Task: estimate the PBEsol + defect scattering theory result for a Pd vacancy defect in trigonal Pd₂Al₃ (space group P-3m1, no. 164) (remark: not checked against measurements).
Answer: residual resistivity in the dilute limit (averaged over directions) 7.44 μΩ cm per at.%

Task: estimate the ωB97X-D3(BJ) result for the gas-phase oxidative addition Ru(cymene) + NH3 → RuH(cymene)(NH2) (cymene: p-cymene).
Answer: N-H distance (reacting bond in the second reactant) 1.01 Å, N-H Mayer bond order (reacting bond in the second reactant) 1.00 and Hirshfeld charge on the N in the second reactant -0.33 e

Q: What does DFT (PBEsol) give for the band of the twist of CH2 bonded to C and Si (mixed with the rock of CH3 bonded to C; the higher in wavenumber of 2 such; one mode per cell) at the reacting site after the step Si-H* + Si(nPr)Cl3 → Si-Si(nPr)Cl2* + HCl on H-passivated Si(100)-2×1 surface made up of H–Si–Si–H dimers (cell area 1.2 nm²) (remark: the product may have lower forms)?
A: The harmonic wavenumber is 1173 cm-1.

Task: estimate the rev-vdW-DF2//r2SCAN+rVV10 result for the reaction MoCl5 → MoCl4* + Cl* at a full inhibitor layer of 3-hexyne (bound by hexyne → C6H9* + ½ H2; 3.0 per nm²), less one molecule per cell, on bare (111) face of platinum (1.67 nm² supercell) (remark: not checked against measurements).
Answer: reaction energy (from the separated reactants to the adsorbed products) -1.18 eV